W2NbSb [P42/mmc] was studied in PET-MAD-S 1.6 (machine-learned potential), where its volume equals 17.1 Å3/atom.
ordered Pd5Mg0.5Zn0.5 [C2/m] was studied in MACE-MPA-0 (machine-learned potential), where its lowest Γ-point phonon frequency excluding acoustic modes (imaginary reported as negative) equals 82.10 cm⁻¹.
Au3Ga2 [P-3m1] was studied in HSE, where its calculated electronic band gap equals 0.00 eV.
Within r²SCAN, RbNaZnS2 [C2/c] (on the lattice of CsNaZnS2) is found to have a lowest Γ-point phonon frequency excluding acoustic modes (imaginary reported as negative) of 32.11 cm⁻¹, a one-third of the trace of the high-frequency dielectric tensor of 3.682 and a long-wavelength index of refraction (isotropic average) of 1.919.
Within BEEF-vdW, MoNi2 [P6/mmm] is found to have a calculated electronic band gap of 0.00 eV.
Na3LuBr6 [R3] was studied in HSE, where its E_f equals -1.90 eV per atom.
Within r²SCAN, Ru5Rh [P-62m] is found to have a ρλ product along [001] of 5.130 10⁻¹⁶ Ω m².
Fr2Li3IBr4 [Cm] was studied in GGA-PBEsol, where its electron band mass equals 0.32 m_0.